DFT results

Crystal	Case	Functional	Remark	Valence band maximum below the vacuum level [eV]
platinum disulfide	2D sheet	PBE+D3(BJ)	-	6.34
WSeTe	sheet, two layers, turned 180°, Te over Se	LDA	doubtful	5.27
MoSe2	sheet	LDA	-	5.57
GaSe	sheet, two layers, parallel, Se over a hollow	LDA	-	5.67
GeSc2Se2Te2	sheet	optB88-vdW	doubtful	5.50
tungsten diselenide	2D sheet, bilayer, one layer rotated by 180°, Se directly above Se	r²SCAN+rVV10	-	5.32
PbBi2Te4	2D sheet, parallel-stacked bilayer, Te on top of Te	HSE06	-	5.62
InGaS2	2D sheet	HSE06	doubtful	7.09
ScGe2SbS5	2D sheet	LDA	doubtful	6.47
MoSeTe	sheet, two layers, parallel, Se over Te	LDA	doubtful	4.43
SnBiSbTe4	2D sheet, bilayer, one layer rotated by 180°, Te directly above Bi	r²SCAN+rVV10	doubtful	5.15
cobalt dioxide	2D sheet, bilayer, parallel stacking, O above subsurface O	LDA+U	-	8.51
hafnium diselenide	2D sheet, 2L, θ = 180°, Se-over-hollow registry	HSEsol	-	6.68
Bi2Te3	sheet	r²SCAN+D3(BJ)	-	5.58
Zn2PI	2D sheet, parallel-stacked bilayer, I on top of P	HSE06	doubtful	4.89
SbNbC2	2D sheet, bilayer, one layer rotated by 180°, Sb directly above Sb	SCAN	doubtful	5.79
indium monoselenide	2D sheet, 2L, θ = 0°, Se-over-hollow registry	r²SCAN	-	5.91
tin disulfide	2D sheet, parallel-stacked bilayer, S on top of Sn	PBE+D3(BJ)	-	6.74
gallium(II) sulfide	2D sheet, 2L, θ = 180°, S-over-hollow registry	r²SCAN+D3(BJ)	-	6.23
copper(I) iodide	2D sheet	revPBE+D3(BJ)	-	4.60
Bi2S3	sheet	PBE+D3	-	6.53
InGaSeTe	2D sheet	rev-vdW-DF2	doubtful	5.04
nickel bromide	2D sheet, bilayer, one layer rotated by 180°, Br directly above Br	PBE	-	5.89
indium monotelluride	2D sheet, 2L, θ = 0°, Te-over-hollow registry	optB86b-vdW	doubtful	5.14
PtO2	sheet, two layers, parallel, O over O	PBE	-	6.89
indium monosulfide	2D sheet, 2L, θ = 180°, S-over-hollow registry	r²SCAN	-	6.34
WS2	sheet	r²SCAN+rVV10+SOC	-	5.70
PbSe	sheet, two layers, parallel, Pb over a hollow	HSE06@PBE	doubtful	6.19
PtSSe	2D sheet, bilayer, one layer rotated by 180°, Se directly above S	LDA	doubtful	6.46
BiAsSe2Te	2D sheet, bilayer, one layer rotated by 180°, Te directly above Bi	HSEsol	doubtful	6.07
ZrAsBr	sheet, two layers, turned 180°, As over Br	r²SCAN	doubtful	4.85
molybdenum ditelluride	2D sheet, parallel-stacked bilayer, Te on top of Mo	rev-vdW-DF2	doubtful	5.09